Simulation summary

## Nb3Au [Pm-3n], -1.5% biaxial strain in the (111) plane
OFR2 results
density of states within about 0.2 eV of the Fermi level: 1.366 states/eV per atom
energy relative to the unstrained cell: 4.813 meV/atom
mean in-plane stress, positive in tension: -3.222 GPa

## 2H-tantalum disulphide [P6_3/mmc], -1.5% biaxial strain in the (0001) plane
rev-vdW-DF2 results
density of states within about 0.2 eV of the Fermi level: 0.748 states/eV per atom
energy relative to the unstrained cell: 7.521 meV/atom
mean in-plane stress, positive in tension: -4.438 GPa

## TiGeSi [Imm2]
LDA results
density of states within about 0.2 eV of the Fermi level: 0.499 states/eV per atom
mean Fermi velocity: 5.790 10⁵ m/s

## cadmium(II) selenide [Fm-3m], at 0.5 GPa
LDA results
density of states within about 0.2 eV of the Fermi level: 0.315 states/eV per atom
mean Fermi velocity: 4.603 10⁵ m/s

## BiCu2In [Pm], at 8 GPa
TM results
density of states within about 0.2 eV of the Fermi level: 0.330 states/eV per atom
mean Fermi velocity: 10.48 10⁵ m/s

## CuHfSi2 [P4/nmm], +2.4% biaxial strain in the (001) plane
optB88-vdW results
density of states within about 0.2 eV of the Fermi level: 0.425 states/eV per atom

## Ta2MoPd [P4/mmm]
vdW-DF2 results
density of states within about 0.2 eV of the Fermi level: 0.908 states/eV per atom
mean Fermi velocity: 3.956 10⁵ m/s

## Ga2AgPt2 [P-3m1], on the lattice of Pt2ZnGa2
WC results
density of states within about 0.2 eV of the Fermi level: 0.320 states/eV per atom

## InY3N [Pm-3m]
GGA-PBEsol results
density of states within about 0.2 eV of the Fermi level: 0.379 states/eV per atom
shear modulus (Hill average): 70.08 GPa
Young's modulus (Hill average): 168.5 GPa
elastic constant C11: 193.6 GPa
elastic constant C12: 44.70 GPa
elastic constant C44: 67.30 GPa

## Pt3TeSSe4 [P3m1], +1% biaxial strain in the (0001) plane
rVV10 results
density of states within about 0.2 eV of the Fermi level: 0.340 states/eV per atom
energy relative to the unstrained cell: 2.102 meV/atom
mean in-plane stress, positive in tension: 1.447 GPa

## AgW3 [Pm-3m]
HISS results
density of states within about 0.2 eV of the Fermi level: 0.388 states/eV per atom
mean Fermi velocity: 8.143 10⁵ m/s

## AuCd5Pd2 [Cmmm]
r²SCAN+SOC results
density of states within about 0.2 eV of the Fermi level: 0.315 states/eV per atom